First-principles data

[r²SCAN+rVV10] a-SiO2 with 4.1 F atoms/nm², etch step (*O)2SiF2 + HCl(g) → (*O)SiClF2 + *OH (HCl breaking the Si-O back bond; once the site has reacted with 1 HF), Si site with initial bond lengths Si-F 1.56, 1.57 Å and Si-O 1.60, 1.60 Å, breaking the 1.60 Å bond, 1.45 nm² cell (remark: one patch of a glass that a learned potential made; one site of one small amorphous model; the surface is metastable, as it has a lower form): change in the cell's outward dipole (at the transition state, from the surface before the step) = -0.24 e Å, change in the cell's outward dipole (with the products adsorbed, from the surface before the step) = -0.05 e Å